Within HISS + one-dimensional multiphonon theory with HSE06 coupling, N<sub>O</sub>-V<sub>In</sub> in bixbyite indium oxide (indium site having 6 oxygen neighbours, mean distance 2.19 Å, excess of spin-up over spin-down worth 1 μB at charge +1 and 2 μB at charge 0, charge +1 relaxed to a metastable form) (remark: one charge is never the lowest (negative U); other routes probably dominate; such values missed their lab check badly, and real capture can be far faster) is found to have a direct multiphonon capture cross-section at 300 K (electron capture at charge +1) of 8.9e-16 cm².